1. interstitial H in amorphous In-Hf-Zn oxide (In:Hf:Zn = 3:1:2), 145-atom sample no. 3: HSE06 (relaxed in HSE06) (remark: a learned potential made the glass; the activation energy is too high, to judge by measurements on In-Ga-Zn oxides) long-range migration barrier from the deepest site (charge +1) 1.26 eV
2. H_i defect in amorphous In-W oxide, cation ratio In:W = 14:1, structure 6, 156 atoms per cell: HISS (remark: a learned potential made the glass; the activation energy is too high, to judge by measurements on In-Ga-Zn oxides) long-range migration barrier from the deepest site (charge +1) 1.58 eV
3. interstitial H in a non-crystalline In-Al-Zn mixed oxide (In:Al:Zn = 3:1:2 by moles of metal), structure 1, 154 atoms per cell: HSE06 (relaxed in HSE06) (remark: a learned potential made the glass; the activation energy is too high, to judge by measurements on In-Ga-Zn oxides) long-range migration barrier from the deepest site (charge +1) 1.31 eV
4. interstitial H in amorphous In-W-Zn oxide (In:W:Zn = 3:1:2), 155-atom sample no. 2: DD-PBE0 (remark: a learned potential made the glass; the activation energy is too high, to judge by measurements on In-Ga-Zn oxides) long-range migration barrier from the deepest site (charge +1) 1.13 eV
5. interstitial H in a non-crystalline In-Si-Zn mixed oxide (In:Si:Zn = 3:1:2 by moles of metal), structure 3, 145 atoms per cell: HISS (remark: a learned potential made the glass; the activation energy is too high, to judge by measurements on In-Ga-Zn oxides) long-range migration barrier from the deepest site (charge +1) 1.16 eV
6. O vacancy in amorphous In–Zn–O with a cation ratio In:Zn of 1:2, structure 5, 156 atoms per cell: DFT (r2SCAN) (remark: a learned potential made the glass; not checked against measurements; corrected for the glass's own relaxation) long-range migration barrier from the deepest site (charge +2) 1.33 eV
7. H_i defect in amorphous In-Si oxide, cation ratio In:Si = 5:1, structure 3, 155 atoms per cell: hybrid DFT (HSE06) (remark: a learned potential made the glass; the activation energy is too high, to judge by measurements on In-Ga-Zn oxides) long-range migration barrier from the deepest site (charge +1) 1.49 eV
8. H_i defect in amorphous In-Ti oxide, cation ratio In:Ti = 5:1, structure 3, 155 atoms per cell: HSE06 (relaxed in HSE06) (remark: a learned potential made the glass; the activation energy is too high, to judge by measurements on In-Ga-Zn oxides) long-range migration barrier from the deepest site (charge +1) 1.36 eV
9. oxygen vacancy in 2:1:1 amorphous In-Ga-Zn oxide (In:Ga:Zn cation ratio), structure 2, 171 atoms per cell: HSE06 (relaxed in HSE06) (remark: a learned potential made the glass; not checked against measurements; corrected for the glass's own relaxation) long-range migration barrier from the deepest site (charge +2) 1.28 eV
10. H_i defect in amorphous In-W oxide, cation ratio In:W = 5:1, structure 1, 165 atoms per cell: DFT (r2SCAN) (remark: a learned potential made the glass; the activation energy is too high, to judge by measurements on In-Ga-Zn oxides) long-range migration barrier from the deepest site (charge +1) 1.40 eV